Simulation summary

m-phase HfO2(001) on an amorphous SiO2 layer, Si atom (bonded to 4 O at 1.56 to 1.79 Å; 3.5 Å from the defect's centre; 2.9 Å into the amorphous SiO2 from the interface) at an O vacancy (charge +2; 3.4 Å into the amorphous SiO2 from the interface) in a stack by HSE06 ΔSCF (remark: atoms' shifts narrowly missed their lab check; one small model of the interface; atoms move off their sites; the frozen core made Si's shifts 12% too large in test molecules) → Si 2p BE shift (reference: mean peak position inside the amorphous SiO2, defect absent) 1.39 eV